| crystal | case | theory | remark | energy of dissociation at 0 K [eV] |
|---|---|---|---|---|
| gas-phase unimolecular decomposition of the C₂H₅I cation to CH₂ICH₂ + H⁺ | parent molecule: iodoethane | ωB97M-V//ωB97X-D3(BJ) | not checked against measurements | 8.40 |
| unimolecular decomposition SiH₂I⁻ → I⁻ + SiH₂ in vacuum | - | ωB97M-V//ωB97X-D3(BJ) | not checked against measurements | 1.43 |
| gas-phase Cl-loss channel [ZrCl₄(OH₂)]⁺ → [ZrCl₃(OH₂)]⁺ + Cl | - | ωB97M-V//ωB97X-D3(BJ) | not checked against measurements | 1.01 |
| gas-phase dissociation GaMe2(CF3)⁺ → GaMe2 + CF3⁺ | - | ωB97M-V//ωB97X-D3(BJ) | not checked against measurements | 3.24 |
| gas-phase fragmentation of precursor ion TiCl₃(OSiH₃)⁺ to product ion TiCl₃⁺ and neutral SiH₃O | - | ωB97M-V//ωB97X-D3(BJ) | not checked against measurements; the ion is at best metastable | 2.84 |
| gas-phase unimolecular decomposition of the HfCl₃(NCO) cation to HfCl₂(NCO) + Cl⁺ | - | ωB97M-V//ωB97X-D3(BJ) | not checked against measurements | 7.19 |
| gas-phase Cl-loss channel [SbCl₃(OH₂)]⁺ → [SbCl₂(OH₂)]⁺ + Cl | - | ωB97M-V//ωB97X-D3(BJ) | not checked against measurements | 0.90 |
| gas-phase dissociation Hdmamp⁺ → dmamp⁺ (rearranged) + H | parent molecule: 1-dimethylamino-2-methyl-2-propanol, dmamp: 1-dimethylamino-2-methyl-2-propoxyl radical | ωB97M-V//ωB97X-D3(BJ) | not checked against measurements | 1.67 |
| gas-phase dissociation InMe(vinyl)⁺ → In(vinyl)⁺ + CH3 | - | ωB97M-V//ωB97X-D3(BJ) | not checked against measurements | 2.72 |
| the gas-phase dissociation WO2Me2⁻ → WO2Me⁻ + CH3 | - | ωB97M-V//ωB97X-D3(BJ) | not checked against measurements | 2.86 |
| the gas-phase dissociation Mo(PF3)2⁻ → Mo(PF3)⁻ + PF3 | - | ωB97M-V//ωB97X-D3(BJ) | not checked against measurements; a ground state's spin is unsure; spin-contaminated | 2.11 |
| gas-phase dissociation Ru(CO)3(NCMe)⁻ → Ru(CO)2(NCMe)⁻ + CO | NCMe: acetonitrile | ωB97M-V//ωB97X-D3(BJ) | not checked against measurements | 1.36 |